DFT results

Si: silicon with 1 Li and 1 H added, and 1 Si removed, in charge state −2, structure ff7afb; PBEsol; ΔE vs. initial structure -0.60 eV